Q: What does MACE-MPA-0 (machine-learned potential) give for ZrNiCuAl (F-43m, No. 216) (biaxial ε∥ = -0.75%, (001) plane)?
A: The energy relative to the unstrained cell is 0.795 meV/atom and the mean in-plane stress, positive in tension is -1.141 GPa.

Q: What does PBEsol give for AlNbO4 (aluminium niobate) (I-4m2, No. 119)?
A: The hole mass (harmonic mean over directions) is 2.560 m_e, the shear modulus (Hill average) is 66.64 GPa, the Young's modulus (Hill average) is 178.5 GPa, the elastic constant C11 is 364.0 GPa and the elastic constant C12 is 120.0 GPa.

Task: estimate the rVV10 result for C2H6Zn (P21/c) (at 1 GPa).
Answer: lowest optical phonon at the zone centre (negative if imaginary) 61.55 cm⁻¹

Task: estimate the HSE06 result for BaAu2O4 (I41/a, No. 88).
Answer: computed band gap 3.1 eV

Task: estimate the HSE06 result for LaCu (R-3m, No. 166) (remark: doubtful).
Answer: mean Fermi velocity 2.887 10⁵ m/s

Task: estimate the RPA@r2SCAN result for VAu (Pmma) (remark: doubtful: it includes the strain energy of another functional's geometry).
Answer: energy of formation 0.0 eV/atom

Q: What does optPBE-vdW give for TiNb3Mo2C3 (P3m1, No. 156)?
A: The energy of formation is -0.5 eV/atom.

Q: What does PET-OMat-S (machine-learned potential) give for ZrSi2C3 (Imm2)?
A: The lowest optical phonon at the zone centre (negative if imaginary) is 181.1 cm⁻¹.

Q: What does PBEsol give for ordered Sn0.25Si0.25Ge0.5 (P-4m2, No. 115) (biaxial ε∥ = -2.25%, (001) plane)?
A: The computed band gap is 0.0 eV.

Task: estimate the HISS result for Cs2GeCl5I (I4mm, No. 107) (biaxial ε∥ = +0.75%, (110) plane).
Answer: computed smallest direct gap 2.590 eV

Task: estimate the PET-MAD-S 1.6 (machine-learned potential) result for TaCuGaAl (Pmmm, No. 47).
Answer: bulk modulus 131 GPa

Q: What does r2SCAN give for WAl5 (R32)?
A: The density of states within about 0.2 eV of the Fermi level is 0.250 states/eV per atom.

Task: estimate the r2SCAN result for LiCl3 (R-3m, No. 166).
Answer: volume 23 Å³/atom

Task: estimate the PBEsol on HSE06 bands with spin–orbit coupling result for Li2SrSe2 (P-3m1).
Answer: electron mobility at 300 K (mean over directions) 21.25 cm²/(V s), electron mobility at 300 K (in the basal plane) 28.94 cm²/(V s) and electron mobility at 300 K (along c) 5.878 cm²/(V s)

Q: What does r2SCAN give for ZrAgZn (P-6m2, No. 187)?
A: The density is 8.259 g/cm³, the mean distance to the nearest neighbour is 2.738 Å, the lattice constant a is 4.600 Å, the lattice constant c is 2.901 Å and the mean distance from the Zn site to its 3 nearest neighbours is 2.656 Å.

Task: estimate the r2SCAN+D3(BJ) result for Ca2Rh3Zn (R-3m).
Answer: volume 17 Å³/atom